Ru2RhNiAl4 in P4mm by mBEEF (remark: doubtful) → density of states within about 0.2 eV of the Fermi level 0.419 states/eV per atom
Mo3Nb in Cmcm by MS-B86bl (remark: doubtful) → density of states within about 0.2 eV of the Fermi level 0.464 states/eV per atom
Mn-Co-Ni compound Mn$_{3}$Co$_{3}$Ni$_{2}$ in Immm, (100) biaxial strain, ε = +2% by PBEsol → density of states within about 0.2 eV of the Fermi level 1.122 states/eV per atom, spin polarisation near the Fermi level 27.25 %, largest spin moment on one atom 2.736 μB, energy relative to the unstrained cell 3.066 meV/atom, mean in-plane stress, positive in tension 2.337 GPa
tantalum copper boride (TaCuB) in Cmcm, at a pressure of 8 GPa by PBEsol → density of states within about 0.2 eV of the Fermi level 0.348 states/eV per atom
Ta-Co compound TaCo in P4/mmm by r2SCAN+SOC (remark: not the ground state) → density of states within about 0.2 eV of the Fermi level 0.296 states/eV per atom, largest spin moment on one atom 1.670 μB, largest orbital moment on one atom, in size 0.096 μB
CrCo$_{2}$Ir$_{2}$ZnGa$_{2}$ in P4mm by HISS → density of states within about 0.2 eV of the Fermi level 0.207 states/eV per atom, spin polarisation near the Fermi level -7.74 %, largest spin moment on one atom 3.729 μB
FeTi2Si2 in Immm, +3% shear strain between [001] and [010] by PBEsol → density of states within about 0.2 eV of the Fermi level 0.722 states/eV per atom, energy relative to the unstrained cell 5.141 meV/atom, shear stress 4.048 GPa
Ni5PbAs in P4/mmm by LDA → density of states within about 0.2 eV of the Fermi level 0.668 states/eV per atom
MnNi5 in Cmmm by BEEF-vdW → density of states within about 0.2 eV of the Fermi level 1.009 states/eV per atom, spin polarisation near the Fermi level -30.90 %, largest spin moment on one atom 3.196 μB
Fe$_{6}$BP$_{2}$ in P-62m, non-spin-polarized by r2SCAN-L → density of states within about 0.2 eV of the Fermi level 1.224 states/eV per atom
TiZnAl in P63/mmc, -1% uniaxial strain along [1-100] by LDA (remark: doubtful) → density of states within about 0.2 eV of the Fermi level 0.504 states/eV per atom
cobalt palladium boride (CoPdB$_{2}$) in Pmc2$_{1}$ by HSE06 → density of states within about 0.2 eV of the Fermi level 0.358 states/eV per atom
Ni3Ga in I4/mmm, +1.5% uniaxial strain along [110], other dimensions held by r2SCAN (remark: doubtful: the average over energy may be far from the value at the Fermi level itself, and can even change the other way) → density of states within about 0.2 eV of the Fermi level 1.333 states/eV per atom
D022 NbNi$_{3}$, (001) biaxial strain, ε = -0.75% by r2SCAN → density of states within about 0.2 eV of the Fermi level 0.389 states/eV per atom, mean Fermi velocity 4.266 10⁵ m/s, energy relative to the unstrained cell 1.571 meV/atom, mean in-plane stress, positive in tension -2.584 GPa
strontium palladium gallium phosphide (SrPd$_{2}$GaP) in I4mm by r2SCAN → density of states within about 0.2 eV of the Fermi level 0.536 states/eV per atom
strontium tin zinc antimonide (SrSnZnSb$_{2}$) in Cmc2$_{1}$ by HSE06 → density of states within about 0.2 eV of the Fermi level 0.077 states/eV per atom
Cu in Im-3m by AM05 → density of states within about 0.2 eV of the Fermi level 0.308 states/eV per atom, mean Fermi velocity 10.76 10⁵ m/s, elastic constant C11 165.7 GPa, elastic constant C12 174.7 GPa, elastic constant C44 124.3 GPa
scandium iridium palladium boride (ScIrPdB$_{2}$) in I-4m2 by r2SCAN+SOC → density of states within about 0.2 eV of the Fermi level 0.302 states/eV per atom
manganese aluminum in Pm-3m, ε = +1.5% along [111], all other strain components zero by HSE06 → density of states within about 0.2 eV of the Fermi level 0.316 states/eV per atom, spin polarisation near the Fermi level -35.19 %, largest spin moment on one atom 3.475 μB; vs experiment: unstrained MnAl (τ, P4/mmm): ordered moment 1.94 μB (for Mn)
hafnium niobium phosphide (HfNb$_{2}$P) in Cmcm, at a pressure of 5 GPa by BEEF-vdW → density of states within about 0.2 eV of the Fermi level 0.460 states/eV per atom
chromium iron silicide (CrFeSi$_{2}$) in Fm-3m by r2SCAN → density of states within about 0.2 eV of the Fermi level 0.964 states/eV per atom, mean Fermi velocity 2.066 10⁵ m/s, spin polarisation near the Fermi level -86.39 %, largest spin moment on one atom 1.391 μB
MoRh4Cu in I422 by PBEsol → density of states within about 0.2 eV of the Fermi level 1.174 states/eV per atom
Mn$_{4}$GaC$_{2}$As in P-6m2, spin-polarized, FM by BEEF-vdW → density of states within about 0.2 eV of the Fermi level 0.608 states/eV per atom, spin polarisation near the Fermi level -17.51 %, largest spin moment on one atom 2.119 μB
Hf-Fe compound Hf$_{3}$Fe in Pm-3n by HISS (remark: not the ground state) → density of states within about 0.2 eV of the Fermi level 0.750 states/eV per atom, spin polarisation near the Fermi level -21.18 %, largest spin moment on one atom 3.088 μB
V-Rh compound VRh in P4/mmm by PBEsol → density of states within about 0.2 eV of the Fermi level 1.077 states/eV per atom, mean Fermi velocity 4.431 10⁵ m/s
Ni-Ga-Al compound Ni$_{6}$Ga$_{2}$Al in C2/m by LDA → density of states within about 0.2 eV of the Fermi level 0.781 states/eV per atom
Ca2MgHg4Ga3 in P-4m2 by BLYP → density of states within about 0.2 eV of the Fermi level 0.407 states/eV per atom
Ti-Co-Au compound Ti$_{3}$Co$_{2}$Au$_{3}$ in P-62m, strained +1.12% in shear between [11-20] and [0001] by LDA → density of states within about 0.2 eV of the Fermi level 0.732 states/eV per atom, energy relative to the unstrained cell 0.309 meV/atom, shear stress 0.627 GPa
YLiGa in C2/m by r2SCAN → density of states within about 0.2 eV of the Fermi level 0.464 states/eV per atom, shear modulus (Hill average) 24.85 GPa, Young's modulus (Hill average) 64.33 GPa, Poisson's ratio (Hill average) 0.294, longitudinal speed of sound in a polycrystal 4.393 km/s, transverse speed of sound in a polycrystal 2.372 km/s
Mg-Pt-Pd compound MgPt$_{5}$Pd$_{2}$ in I4/mmm by HSE06 → density of states within about 0.2 eV of the Fermi level 0.572 states/eV per atom
Ti$_{3}$Cu$_{4}$SiGe in P-6, fixed Hf$_{3}$Cu$_{4}$SiGe cell by r2SCAN-L → density of states within about 0.2 eV of the Fermi level 0.528 states/eV per atom
RbPrSe2 in R-3m, at 2 GPa by r2SCAN (remark: doubtful: the run may have ended in a false, metastable or unconverged electronic or spin state) → density of states within about 0.2 eV of the Fermi level 2.153 states/eV per atom, mean Fermi velocity 0.437 10⁵ m/s, largest spin moment on one atom 1.920 μB